DFT results

m-ZrO₂ (010) slab in vacuum (P21/c, 6 cation layers), after adsorption of 4 H₂O per 27 Å² on each of the two surfaces by r2SCAN+rVV10 (remark: not checked against measurements) => effective co-ordination number of cation layer 1, counting inwards from each face and averaging the two 6.8, effective co-ordination number of cation layer 2, counting inwards from each face and averaging the two 6.7, effective co-ordination number of cation layer 3, counting inwards from each face and averaging the two 6.7
wurtzite GaN (101̄0) slab model (space group P63mc, 6 cation layers, no substrate), 2×1 lateral supercell (A = 33 Å²), top and bottom surfaces each carrying 3 H₂O by r2SCAN+rVV10 (remark: not checked against measurements) => effective co-ordination number of cation layer 1, counting inwards from each face and averaging the two 4.0, effective co-ordination number of cation layer 2, counting inwards from each face and averaging the two 4.0, effective co-ordination number of cation layer 3, counting inwards from each face and averaging the two 4.0
wurtzite ZnO (0001) slab model (space group P63mc, 6 cation layers, no substrate), bare, faces named by its polarization as cut by r2SCAN+rVV10 (remark: not checked against measurements; the film left that phase as it relaxed, and what it became depends on the search) => effective coordination number in cation layer 1, counted from the positively polarized surface 3.1, effective coordination number in cation layer 2, counted from the positively polarized surface 3.2, effective coordination number in cation layer 3, counted from the positively polarized surface 3.2, effective coordination number in cation layer 4, counted from the positively polarized surface 3.2, effective coordination number in cation layer 5, counted from the positively polarized surface 3.2, effective coordination number in cation layer 6, counted from the positively polarized surface 3.1
Pca2_1 HfO₂ (100) slab in vacuum (6 cation layers), clean slab at -3% equibiaxial strain, polar axis along [001] by r2SCAN+rVV10 (remark: not checked against measurements) => effective co-ordination number of cation layer 1, counting inwards from each face and averaging the two 4.9, effective co-ordination number of cation layer 2, counting inwards from each face and averaging the two 6.4, effective co-ordination number of cation layer 3, counting inwards from each face and averaging the two 6.7
substrate-free alpha-Al₂O₃ film (R3̄c corundum) with (101̄0) orientation and 12 layers of cations, hkl for a 4.8 × 4.8 × 13.0 Å cell, ε_biax = +2%, bare by r2SCAN+rVV10 (remark: not checked against measurements) => effective co-ordination number of cation layer 1, counting inwards from each face and averaging the two 3.8, effective co-ordination number of cation layer 2, counting inwards from each face and averaging the two 5.4, effective co-ordination number of cation layer 3, counting inwards from each face and averaging the two 5.7, effective co-ordination number of cation layer 4, counting inwards from each face and averaging the two 5.7, effective co-ordination number of cation layer 5, counting inwards from each face and averaging the two 5.8, effective co-ordination number of cation layer 6, counting inwards from each face and averaging the two 5.8
free-standing Hf₀.₅Zr₀.₅O₂ slab (parent phase: non-polar orthorhombic Pbcn, orientation: (010), cation layers: 6), indexed with a = 4.9 Å, b = 5.7 Å, c = 5.2 Å, alternating Hf/Zr layers, coverage of 1 H₂O per 26 Å² surface cell on each side by r2SCAN+rVV10 (remark: not checked against measurements; it may have no barrier to the lower form; sensitive to the arrangement of H; only metastable) => eff. coordination no., cation layer 1 from the higher-vacuum-level side 5.2, eff. coordination no., cation layer 2 from the higher-vacuum-level side 5.8, eff. coordination no., cation layer 3 from the higher-vacuum-level side 5.8, eff. coordination no., cation layer 4 from the higher-vacuum-level side 5.8, eff. coordination no., cation layer 5 from the higher-vacuum-level side 5.8, eff. coordination no., cation layer 6 from the higher-vacuum-level side 5.2
(110) slab in vacuum with 10 cation layers cleaved from bulk rock-salt MgO (space group Fm-3m), ε∥ = +2% (biaxial), no surface passivation by r2SCAN+rVV10 (remark: not checked against measurements) => effective co-ordination number of cation layer 1, counting inwards from each face and averaging the two 3.8, effective co-ordination number of cation layer 2, counting inwards from each face and averaging the two 5.8, effective co-ordination number of cation layer 3, counting inwards from each face and averaging the two 6.0, effective co-ordination number of cation layer 4, counting inwards from each face and averaging the two 6.0, effective co-ordination number of cation layer 5, counting inwards from each face and averaging the two 6.0
free-standing TiO₂ in the rutile structure (P42/mnm, (110) slab, thickness = 4 cation layers), equilibrium in-plane lattice, per-area values based on the as-cut area, adsorbate-free by r2SCAN+rVV10 (remark: not checked against measurements) => effective co-ordination number of cation layer 1, counting inwards from each face and averaging the two 5.0, effective co-ordination number of cation layer 2, counting inwards from each face and averaging the two 5.5
substrate-free alpha-Ga₂O₃ film (R3̄c corundum) with (011̄2) orientation and 3 layers of cations, indices based on a 5.0 × 5.0 × 13.4 Å unit cell, bare surfaces by r2SCAN+rVV10 (remark: not checked against measurements) => eff. coordination no., cation layer 1 from the higher-vacuum-level side 3.8, eff. coordination no., cation layer 2 from the higher-vacuum-level side 5.5, eff. coordination no., cation layer 3 from the higher-vacuum-level side 4.6